Calculated properties

Within optB88-vdW, Ag3Hf [No. 129] is found to have a density of states within about 0.2 eV of the Fermi level of 0.362 states/eV per atom. CrMoRu6 [P-6m2] was studied in GGA-PBEsol, where its density of states within about 0.4 eV of the Fermi level equals 1.024 states/eV per atom, its shear modulus (Hill average) equals 178.2 GPa, its Young's modulus (Hill average) equals 452.3 GPa, its highest zone-centre vibration of the computed cell equals 246.7 cm⁻¹, its energy of mixing from CrRu3 and MoRu3 in the P63/mmc structure equals 16.10 meV/atom and its Poisson's ratio (Hill average) equals 0.269. F substituting for O (site 8 of 9) in Al2O3 [Pm] (1 in 18) was studied in GGA-PBEsol, where its substitution energy equals 2.7 eV. The neutral fluorine interstitial in SnTiHfS6 [No. 8] (27-atom simulation cell) was studied in HSE06+D3(BJ) (remark: doubtful: the run may have ended in a false, metastable or unconverged electronic or spin state), where its calculated widest gap near the Fermi level equals 1.125 eV and its calculated gap between filled and empty levels equals 0.000 eV. a (11-20)-oriented VMnRbCl6 surface [No. 149] (d_slab = 6.3 Å) was studied in LDA, where its electron affinity equals 5.2 eV. a (101)-oriented GaFe5Ti4 surface [No. 123] (d_slab = 8.6 Å) was studied in r²SCAN (remark: doubtful), where its surface energy equals 2.3 J/m2. Within AM05, an yttrium-for-calcium substitution (site 3 of 5) in Ca11Sr [No. 123] (1 in every 22 substituted) is found to have a density of states within about 0.4 eV of the Fermi level of 1.222 states/eV per atom. Within HSE, Ta2Nb2Ir5 [Immm] is found to have a calculated band gap of 0.0 eV. Within optB88-vdW, a neutral vacancy on the arsenic sublattice (site 2 of 3) in Ga4In2As5Sb [No. 5] (24-atom cell, μ_i = μ_i(pure element)) (remark: doubtful: it includes the strain energy of another functional's geometry) is found to have a formation energy of 2.0 eV. Within r2SCAN-L, Pd2LaBaP2 [No. 164] (remark: doubtful: it includes the strain energy of another functional's geometry) is found to have a formation energy of -1.2 eV/atom. A neutral vacancy on the hydrogen sublattice (site 1 of 2) in ZnP2O4H4 [No. 51] (44-atom cell, μ_i = μ_i(pure element)) was studied in PET-OMat-S+D3(BJ) (machine-learned potential), where its formation energy equals 1.7 eV. Ta4W2Mo3 [P-3m1] was studied in GGA-PBEsol, where its density of states within about 0.4 eV of the Fermi level equals 0.611 states/eV per atom, its shear modulus (Hill average) equals 103.0 GPa, its Young's modulus (Hill average) equals 272.7 GPa, its elastic constant C11 equals 389.8 GPa, its elastic constant C12 equals 195.0 GPa and its elastic constant C13 equals 189.9 GPa. Within r²SCAN, the (100) surface of RhPd3 [I4/mmm] (5.8 Å film) is found to have a magnetic moment of 0.6 μB/atom. The (001) surface of Mg2Y [I41/amd] (20.6 Å film) was studied in r2SCAN+D3(BJ)-ATM+SOC (remark: doubtful: it includes the strain energy of another functional's geometry), where its surface energy equals 1.0 J/m2. RuCr2 [No. 227] was studied in TASK, where its density of states within about 0.4 eV of the Fermi level equals 0.752 states/eV per atom. Within GGA-PBEsol, Ce substituting for La in Ba2LaTaO6 [R-3] (1 in 4) is found to have a lattice constant a of 6.107 Å, a lattice constant c of 14.65 Å, a mean distance from the doped site to its 6 nearest neighbours of 2.322 Å and a change in volume per atom of -0.541 %.